Computed values

GaAgCoLa₂ (P2₁/m) was studied in r²SCAN (remark: metallic, and in good metals electrons carry most of the heat), where its bulk over shear modulus equals 2.60, its longitudinal sound speed equals 2.90 km/s, its transverse sound speed equals 1.46 km/s, its mean sound speed equals 1.64 km/s, its Debye temperature equals 168 K and its minimum lattice thermal conductivity equals 0.38 W/(m K). Al₂CuCr (P4/mmm) was studied in r²SCAN, where its field gradient Vzz (Cr) equals -0.80 ×10²¹ V/m², its field gradient's asymmetry (Cr) equals 0.00, its quadrupole coupling size (Cr) equals 2.89 MHz, its highest NQR line (Cr) equals 1.45 MHz, its field gradient Vzz (Cu) equals 4.98 ×10²¹ V/m² and its field gradient's asymmetry (Cu) equals 0.00. Within r²SCAN, La2Pd3Ga5 (Ibam) is found to have a nearest neighbours (Pd–Ga) of 2.55 Å and a nearest neighbours (La–Ga) of 3.20 Å. Ga₃Fe₅Ge₂ (Cmcm) was studied in r²SCAN, where its elastic constant (C11) equals 239 GPa, its elastic constant (C12) equals 76.2 GPa, its elastic constant (C13) equals 68.5 GPa, its elastic constant (C22) equals 240 GPa, its elastic constant (C23) equals 76.8 GPa and its elastic constant (C33) equals 195 GPa. Within r2SCAN+rVV10, ZnAgCsSe₂ (Cmme) is found to have a calculated band gap of 2.32 eV. Within r²SCAN, V6AlSn (Pm-3) is found to have a states at the Fermi level per eV per atom of its element (V 3d) of 0.90, a states at the Fermi level per eV per atom of its element (Al 3p) of 0.28, a states at the Fermi level per eV per atom of its element (Sn 5s) of 0.023 and a states at the Fermi level per eV per atom of its element (Sn 5p) of 0.18. Within r²SCAN, CuSrF₄ (I4₁/a) is found to have an elastic constant (C16) of 13.8 GPa. Within HSE, Ga₂Rb₂Sb₂O₇ (P3̄m1) is found to have a calculated least direct gap of 4.75 eV, a calculated band gap with spin-orbit coupling of 4.55 eV and a calculated least direct gap with spin-orbit coupling of 4.74 eV.